P6_3/mmc Cr2AlC(0001)/F-43m AlSb(111)B stack, coincidence cell 2 | r2SCAN+rVV10 (remark: this method failed a lab check: work of separation) | work per unit area to separate the interface into two free surfaces: 3.56 J m-2
Fm-3m Cu(111)/P4_2/mnm SnO2(101) stack, coincidence cell 2 | r2SCAN+rVV10 (remark: this method failed a lab check: work of separation) | work per unit area to separate the interface into two free surfaces: 1.80 J m-2
Fm-3m SrCl2(110)/P6_3mc CdSe(11-20) stack, coincidence cell 4 | r2SCAN+rVV10 | work per unit area to separate the interface into two free surfaces: 0.281 J m-2 | minimum interfacial distance: 2.58 Å | interfacial dipole energy: -0.875 eV
C2/c Nb2O5(001)/Pnma SnSe(100) stack | r2SCAN+rVV10 | work per unit area to separate the interface into two free surfaces: 0.293 J m-2 | minimum interfacial distance: 2.32 Å | interfacial dipole energy: 0.494 eV